DFT results

| crystal | case | functional | remark | shortest Cu-Si distance [Å] | shortest Cu-Co distance [Å] | expansion normal to the boundary, relative to the clean one [Å] |
|---|---|---|---|---|---|---|
| Cu substituting for Co at the Σ11 (113)[1-10] symmetric tilt grain boundary in fluorite CoSi2 | 2.13 solute atoms per nm² | r²SCAN | the solute's site lies off the boundary plane | 2.34 | 2.66 | 0.02 |